{"formula": "a single Pt adatom on Ni(111)", "xc": "RPBE", "remark": "the same calculation in r2SCAN+rVV10 missed its lab check on barriers", "hopping diffusion barrier in the easiest direction [eV]": 0.083}